Calculated properties

According to RPBE//r2SCAN+rVV10, the reaction NiH* + Cl* + H2(g) → NiH2* + HCl(g) at the added Ni atom (originally bonded to 4 Cl) on (101̄4) NiCl₂ with one additional NiCl₂ unit (in-plane supercell area: 1.44 nm2) (remark: not checked against measurements; a state may be metastable; another spin state is close in energy) has a reaction energy of the ligand's uptake of 1.45 eV.

At the RPBE//r2SCAN+rVV10 level, the reaction GaBr* + F* + SiBr4(g) → GaBr2* + SiFBr3(g) at a top Ga atom (originally bonded to 5 F) on GaF₃(011̄2) slab at its fivefold-coordinated site (in-plane supercell area: 2.01 nm2) (remark: not checked against measurements; a state may be metastable) shows a reaction energy of the ligand's uptake of 0.10 eV.

According to r2SCAN+rVV10, the reaction Sc* + F* + HNMe2(g) → Sc(NMe2)* + HF(g) at a top Sc atom (originally bonded to 6 F) on ScF₃(100) (6-fold coordinated site) (in-plane supercell area: 1.62 nm2) (remark: not checked against measurements) has a reaction energy of the ligand's uptake of 1.10 eV.

At the ωB97M-V//r2SCAN+rVV10 level, the reaction Pb(OCH3)* + F* + Si(CH3)3(OCH3)(g) → Pb(OCH3)2* + SiF(CH3)3(g) at a top Pb atom (originally bonded to 7 F) on β-PbF2(111) (1.35 nm² cell) (remark: not checked against measurements; may include a rearrangement of the surface) shows a reaction energy of the ligand's uptake of 0.14 eV.